Calculated properties

At the r2SCAN with semicore states level, a Ga atom (bonded to 5 O at 1.81 to 2.14 Å) in InGaZnO₄ quenched into the amorphous state at 270 K ps⁻¹ (defect-free, quenched sample 5) (remark: such values missed their lab check; a learned potential made the glass) shows a C_Q (e²qQ/h) of ⁷¹Ga of -26.6 MHz. According to r2SCAN+rVV10, pseudomorphic W on Al(100) (remark: this method missed its lab check on wetting) has a formation energy per atom of monolayer 1 relative to the unstrained bulk metal (negative = wetting) of 1.59 eV, an energy per atom to add ML 2, referenced to strain-free bulk metal of 0.62 eV, an energy per atom to add ML 3, referenced to strain-free bulk metal of 0.55 eV, an excess surface energy of the monolayer-covered substrate over the bare substrate, bulk-metal reference of 3.19 J m⁻², a per-atom atomization energy of the first adsorbed monolayer, to free atoms and the bare substrate of 6.77 eV and a burial energy per atom of the first monolayer, below the substrate's top layer of -1.05 eV. At the r2SCAN+rVV10//rev-vdW-DF2 level, solid Nb(C2H6Se)Cl5 (C2H6Se has SMILES C[Se]C) (molecular crystal, space group Cmc21, 2 formula units per primitive cell) (remark: the same calculation in rev-vdW-DF2 missed its lab check on differences between like compounds) shows an energy of sublimation in the static-lattice approximation of 100.7 kJ mol⁻¹ and a latent heat of sublimation at 298 K of 96.0 kJ mol⁻¹. At the harmonic transition-state theory on RPBE//rev-vdW-DF2 level, Ni(CH₂CHCH₂)(CH₂CCH₂)* → Ni(CH₂CHCH₂)* + CH₂CCH₂* on Si-terminated NiSi₂(111) shows a decadic logarithm of the forward rate coefficient in s⁻¹ at 200 °C of 6.3, a decadic logarithm of the forward rate coefficient in s⁻¹ at 300 °C of 7.5, a decadic logarithm of the forward rate coefficient in s⁻¹ at 400 °C of 8.3 and a log10 of the reverse reaction rate per site in s⁻¹ at unit coverages and 300 °C of 2.4. At the ωB97M-V//ωB97X-D3(BJ) level, gaseous CH3OO (name: methylperoxyl radical) (remark: not checked against measurements) shows a vertical ionization potential of 10.60 eV, a vertical electron affinity of 0.52 eV and a vertical photodetachment energy of the anion of 1.44 eV. At the DFT (r2SCAN) level, a Ga atom (bonded to 5 O and 1 H; to 5 O without the defect; 2.08 Å from the defect) at an O vacancy holding two H (charge 0; as two H on metals; the missing O was bonded to 3 Ga; nearest metals Ga at 1.7 Å, Ga at 1.9 Å, Ga at 2.1 Å, Ga at 2.9 Å and Ga at 3.2 Å) in a-Ga₂O₃ (remark: not checked against measurements; a learned potential made the glass; with the core hole its sign may differ) shows an initial-state ΔBE(Ga 1s) vs. the Ga mean in the defect-free film of 0.12 eV and a Ga 1s binding energy shift in the initial-state approximation, relative to the same atom without the defect of 0.21 eV. At the r2SCAN+rVV10 level, the reaction NH2* → NH* + H* (decomposition of an adsorbed fragment; the group's H moves to a surface N atom that is three or more bonds from its site, and its N atom bonds to a surface Al atom that is two bonds from its site) at two bonded surface atoms (Al-NH2 and N-H) on otherwise clean (101̄0)-oriented AlN surface (1.23 nm² cell) (remark: the initial surface has a lower form) shows a difference in zero-point energy between products and reactants (products minus reactants) of 0.00 eV. According to transition-state theory on CCSD(T)//PBE0-D3(BJ), the gas-phase reaction SiMe3(NEt2) + NH3 → SiMe2(NH2)(NEt2) + CH4 (remark: not checked against measurements; the barrier from the reactants' complex may be much higher) has a log10(k_obs/s⁻¹) under pseudo-first-order conditions, 100 Pa co-reactant, 200 °C of -22.6, a log10(k_obs/s⁻¹) under pseudo-first-order conditions, 100 Pa co-reactant, 300 °C of -18.3 and a log10(k_obs/s⁻¹) under pseudo-first-order conditions, 100 Pa co-reactant, 400 °C of -15.3. At the RPBE on r2SCAN geometries level, the O knock-on in magnesium monoxide in Fm3̄m (bonded to 6 Mg, 184-atom cell at 0 K, kicked about 3° off [111], 53° from pointing at a bonded neighbour, on a line that passes 0.2 Å from the Mg atom 3.6 Å ahead, one trajectory after a recoil of 67.5 eV) (remark: not checked against measurements) shows a total formation energy of the relaxed residual defects of 9.80 eV. According to a collision-limit estimate on r2SCAN-D4//PBE0-D3(BJ), the gas-phase reaction Ta(NtBu)(OtBu)3 → Ta(NtBu)(OtBu)2 + OtBu (remark: not checked against measurements) has an upper-bound log10 k(p→∞) at 200 °C, with k in s⁻¹ of -30.1, an upper-bound log10 k(p→∞) at 300 °C, with k in s⁻¹ of -21.0 and an upper-bound log10 k(p→∞) at 400 °C, with k in s⁻¹ of -14.6. According to r2SCAN ΔSCF, interstitial Au in β-Si3N4 in P63/m (charge +1, atom: Au with 9 N at 2.37 to 2.86 Å and 3 Si at 2.74 Å, part of the defect) (remark: such values missed their lab check, which had only other elements; the frozen core may make Au's shifts too large) has an Au 4f core-level binding energy shift relative to substitutional Au on the Si site in charge state -3 of 2.82 eV, an initial-state component of the Au 4f XPS chemical shift, referenced to gold substituting for silicon in the -3 charge state of 2.35 eV and a final-state screening term in ΔE_B(Au 4f) relative to Au_Si(q = -3) of 0.47 eV. According to CCSD(T)//PBE0-D3(BJ), the gas-phase reaction Co(MeCp)2 + NH3 → Co(MeCp)(NH2) + MeCpH (remark: not checked against measurements; a ground state's spin is unsure; a large T1 diagnostic) has a reaction enthalpy ΔH_r at T = 298 K of 188.7 kJ mol⁻¹. At the ωB97M-V//ωB97X-D3(BJ) level, gaseous IrCp(PMe3) (name: (cyclopentadienyl)(trimethylphosphine)iridium) shows an Ir 5d component of the MO hosting the attached electron after geometry relaxation of the anion of 58 %, a C 2p component of the MO hosting the attached electron after geometry relaxation of the anion of 28 %, a P 3p component of the MO hosting the attached electron after geometry relaxation of the anion of 6 %, a share of the attached electron's orbital in the relaxed anion not accounted for by the isolated atoms' occupied shells of 6 % and a root-mean-square radius of the excess electron's orbital at the optimized anion geometry of 1.9 angstrom. At the optB88-vdW//rev-vdW-DF2 level, the reaction AlH(hfac)* → Al(hfac)* + H* on Ir(111) (hfac: hexafluoroacetylacetonate) (remark: the same calculation in rev-vdW-DF2 missed its lab check; a bond is so stretched that an adsorbate may be little more than its pieces; the barrier may be far too high, as the path may not begin at the reactant's lowest pose) shows an energy barrier for the surface reaction from the adsorbed initial state of 0.50 eV. At the r2SCAN+rVV10 level, single Ti atom on free-standing graphene with a C monovacancy (at the transition state for passing through) shows an out-of-plane distance from the center plane of the sheet of 0.30 angstrom, a QTAIM charge of Ti of 1.77 e, an atomic moment of titanium by Hirshfeld analysis of 0.00 μB, a total spin moment M_tot of 0 μB, a closest Ti–C distance of 1.83 angstrom and an E_def(sheet) of 3.39 eV. According to harmonic transition-state theory on rev-vdW-DF2, the reaction MoO2(NH3)Br* → MoO2(NH2)Br* + H* on Mo/N-terminated β-Mo2N(001) (remark: this method missed its lab check on barriers) has a decadic logarithm of the forward rate coefficient in s⁻¹ at 200 °C of 8.3, a decadic logarithm of the forward rate coefficient in s⁻¹ at 300 °C of 9.0, a decadic logarithm of the forward rate coefficient in s⁻¹ at 400 °C of 9.4 and a log10 of the reverse reaction rate per site in s⁻¹ at unit coverages and 300 °C of -1.2. At the rev-vdW-DF2 level, the reaction Ru(PhEt)(chd)* → Ru(cyclo[C(CHCH3)CHCHCHCHCH])(chd)* + H* on Ru(0001) precovered with 3.8 NH per nm² (1.59 nm² cell, PhEt: ethylbenzene, chd: 1,3-cyclohexadiene) (remark: this method missed its lab check on clean surfaces' barriers; any barrier to entering the layer is left out) shows an E_a,app (from the gas-phase reactant) of -0.90 eV. According to rev-vdW-DF2 on r2SCAN+rVV10 geometries, one H2O molecule on free-standing monolayer h-BN with a divacancy (remark: r2SCAN+rVV10 missed its lab check on the few such cases measured; bonds of the sheet break open; one such state, which may not be the lowest) has an energy relative to the free gas (dissociated and chemisorbed) of -8.77 eV. At the rev-vdW-DF2 level, an adlayer of Me-amd on Ni/Si-terminated NiSi(010) (axes b < a < c) (1.16 nm² cell, Me-amd: N,N'-dimethylacetamidinate) (remark: not checked against measurements; at best metastable in rev-vdW-DF2; a forced packing, past saturation) shows a mean formation energy per adsorbate at 4.3 per nm², referenced to CH₄(g), NH₃(g) and H₂(g) of 3.68 eV. At the LAK on r2SCAN geometries level, a Zn atom (bonded to 4 O at 1.91 to 2.02 Å) in a-In–Ga–Zn–O with cation ratio In:Ga:Zn = 1:3:6 (defect-free, quenched sample 2) (remark: such values missed their lab check; a learned potential made the glass) shows a ⁶⁷Zn quadrupolar coupling constant C_Q of -19.8 MHz. According to r2SCAN+rVV10, one Mo atom on free-standing monolayer 1H-MoSe2 with a vacancy of one Mo and three of its Se neighbours (cut from the upper face) (where it lands from above, in a periodic sheet of 77 atoms) has a HOMO level, with the atom-side vacuum level as zero of -5.38 eV and a bottom empty electronic level, measured from the vacuum level on the side where the atom sits of -4.76 eV. According to r2SCAN+rVV10, an F atom (bonded to Si of the surface; accepting an H bond from O) of reacted XeF2 (split into FXe (on O) and F (on Si)) on OH-terminated amorphous SiO₂ (4.1 OH nm⁻²) (coverage 0.69 per nm²) (remark: one small patch, and a learned potential made the glass; the surface is metastable, as it has a lower form; other products may be lower) has a F–Si bond length to the surface of 1.60 angstrom, a length of the hydrogen bond accepted from oxygen, measured between H and the acceptor of 1.81 angstrom and a height h above the top non-H atom of the adsorbate-free slab of -0.7 angstrom. According to optB88-vdW//rev-vdW-DF2, the reaction SiO* → O* + Si* on Mo(321) (remark: the same calculation in rev-vdW-DF2 missed its lab check; the barrier may be too low, as DFT didn't follow the whole path) has an energy barrier for the surface reaction from the adsorbed initial state of 0.42 eV and an E_a,app (from the gas-phase reactant) of -3.90 eV. According to ωB97M-V/SMD//B3LYP-D4, water-induced Si–O bond scission in aqueous Si(OH)F₂-OSi(OH)₃ (a molecular model of SiO₂) (3 further explicit waters, in pure water, associative path) (remark: this method missed its lab check) has an electronic energy of the reactant complex relative to the isolated reactants of -58.9 kJ mol⁻¹, a TS1 electronic energy relative to the free reactants (Si-O bond forms) of -42.4 kJ mol⁻¹, a ΔE_el (separated reactants → INT1 adduct) of -49.9 kJ mol⁻¹, an electronic energy of the second transition state (hydrogen transfer) with respect to the isolated reactants of -31.1 kJ mol⁻¹, a ΔE_el(separated reactants → adduct IM2) of -46.0 kJ mol⁻¹ and a TS3 electronic energy (H transfer, vs. free reactants) of -27.6 kJ mol⁻¹.